First-principles data

* a-In-Ga-O (cation ratio In:Ga = 2:1), In atom (bonded to 6 O at 2.11 to 2.36 Å), melt-quench model no. 7, without defects: r²SCAN with semicore states (remark: such values missed their lab check, which had only other elements; a learned potential made the glass) quadrupole coupling constant C_Q of ¹¹⁵In 255 MHz
* amorphous oxide with a metal composition of In:Ga:Zn = 3:2:1, In atom (bonded to 6 O and 1 H; to 6 O without the defect; 2.32 Å from the defect) at interstitial H (charge -1; as H on metal; nearest metals Ga at 1.5 Å, In at 2.3 Å, Ga at 3.4 Å, Ga at 3.7 Å and Zn at 3.8 Å): LAK on r²SCAN geometries (remark: such values missed their lab check, which had only other elements; a learned potential made the glass; usually not the lowest form at this charge; includes a lasting rearrangement of the glass; the sign means little, as η is near 1) quadrupole coupling constant C_Q of ¹¹⁵In -150 MHz
* a-In-Zn-O (cation ratio In:Zn = 1:1), In atom (bonded to 4 O; to 5 O without the defect; 2.44 Å from the defect) at an O vacancy holding one H (charge +1; as H on metal; the missing O was bonded to 1 In and 2 Zn; nearest metals Zn at 1.8 Å, Zn at 1.9 Å, In at 2.4 Å, In at 3.4 Å and Zn at 3.5 Å): r2SCAN (remark: such values missed their lab check, which had only other elements; a learned potential made the glass) quadrupole coupling constant C_Q of ¹¹⁵In 282 MHz, quadrupolar asymmetry 0.35
* amorphous In-Ga-Zn oxide (In:Ga:Zn = 4:1:1), In atom (bonded to 6 O; 2.75 Å from the defect) at an O vacancy (charge +2; the missing O was bonded to 3 In; nearest metals In at 2.3 Å, In at 2.5 Å, In at 2.8 Å, In at 3.0 Å and In at 3.1 Å): LAK on r²SCAN geometries (remark: such values missed their lab check, which had only other elements; a learned potential made the glass) quadrupole coupling constant C_Q of ¹¹⁵In -439 MHz
* amorphous oxide with a metal composition of In:Ga:Zn = 10:1:1, In atom (bonded to 5 O; to 6 O without the defect; 2.48 Å from the defect) at an O vacancy (charge +2; the missing O was bonded to 4 In; nearest metals In at 2.3 Å, In at 2.5 Å, In at 2.5 Å, In at 3.1 Å and In at 3.6 Å): HSE06 on r²SCAN geometries (remark: such values missed their lab check, which had only other elements; a learned potential made the glass) quadrupole coupling constant C_Q of ¹¹⁵In 386 MHz
* amorphous In-Ga oxide (In:Ga = 3:1), In atom (bonded to 4 O; 3.63 Å from the defect) at an O vacancy holding one H (charge +1; as H on metal; the missing O was bonded to 3 In and 1 Ga; nearest metals In at 2.1 Å, In at 2.1 Å, Ga at 2.4 Å, In at 2.6 Å and In at 3.6 Å): LAK on r²SCAN geometries (remark: such values missed their lab check, which had only other elements; a learned potential made the glass) quadrupole coupling constant C_Q of ¹¹⁵In 227 MHz
* amorphous oxide with a metal composition of In:Ga:Zn = 1:2:1, In atom (bonded to 6 O; 2.66 Å from the defect) at an O vacancy with two H 2.2 and 4.7 Å away (charge +2; as one H on metal and a hydroxyl; the missing O was bonded to 2 In, 1 Ga and 1 Zn; the metals nearest to the vacant site are Zn at 2.0 Å, Ga at 2.1 Å, In at 2.5 Å, In at 2.9 Å and Ga at 3.2 Å): r2SCAN (remark: such values missed their lab check, which had only other elements; a learned potential made the glass) quadrupole coupling constant C_Q of ¹¹⁵In 164 MHz, quadrupolar asymmetry 0.36
* amorphous oxide with a metal composition of In:Ga:Zn = 2:3:1, In atom (bonded to 5 O; 3.77 Å from the defect) (the lower in coupling of 2 such) at interstitial H (charge -1; as H on metal; nearest metals Ga at 1.6 Å, In at 2.0 Å, Zn at 3.0 Å, Ga at 3.1 Å and In at 3.5 Å): r2SCAN (remark: such values missed their lab check, which had only other elements; a learned potential made the glass; usually not the lowest form at this charge; includes a lasting rearrangement of the glass) quadrupole coupling constant C_Q of ¹¹⁵In -160 MHz, quadrupolar asymmetry 0.82
* a-In-Zn-O (cation ratio In:Zn = 5:1), In atom (bonded to 6 O; 3.58 Å from the defect) at an O vacancy (charge +2; the missing O was bonded to 4 In; nearest metals In at 1.8 Å, In at 2.4 Å, In at 2.9 Å, In at 3.0 Å and Zn at 3.2 Å): r2SCAN (remark: such values missed their lab check, which had only other elements; a learned potential made the glass) quadrupole coupling constant C_Q of ¹¹⁵In -206 MHz, quadrupolar asymmetry 0.84
* amorphous oxide with a metal composition of In:Ga:Zn = 2:1:3, In atom (bonded to 6 O; 2.82 Å from the defect) at two interstitial H from a split H2 (charge 0; as one H on metal and a hydroxyl; the metals nearest to either H are Zn at 1.7 Å, Zn at 1.8 Å, Zn at 2.2 Å, In at 2.6 Å and In at 2.8 Å): HSE06 on r²SCAN geometries (remark: such values missed their lab check, which had only other elements; a learned potential made the glass) quadrupole coupling constant C_Q of ¹¹⁵In -395 MHz
* amorphous In2O3, In atom (bonded to 5 O; 3.99 Å from the defect) at an O vacancy with one H 2.5 Å away (charge -1; as H on metal; the missing O was bonded to 3 In; the metals nearest to the vacant site are In at 1.7 Å, In at 2.0 Å, In at 2.5 Å, In at 3.3 Å and In at 4.0 Å): LAK on r²SCAN geometries (remark: such values missed their lab check, which had only other elements; a learned potential made the glass; it may ionize in a larger cell; metals trap two of the electrons, and in HSE06 such forms are almost never as stable as charge +1) quadrupole coupling constant C_Q of ¹¹⁵In 116 MHz
* a-In-Ga-O (cation ratio In:Ga = 1:2), In atom (bonded to 5 O at 2.05 to 2.31 Å), melt-quench model no. 8, without defects: LAK on r²SCAN geometries (remark: such values missed their lab check, which had only other elements; a learned potential made the glass; the sign means little, as η is near 1) quadrupole coupling constant C_Q of ¹¹⁵In 116 MHz